First-principles data

r²SCAN run on monoclinic Sr4GeSeI2 (P2/m) (remark: doubtful) finished: hole eff. mass (directional harmonic avg.) = 0.432 m_e
HSE12 run on cubic AcSCl (F-43m), +1% biaxial (111) strain at constant perpendicular cell length (remark: without LO-TO splitting) finished: top zone-centre optical mode = 216 cm^-1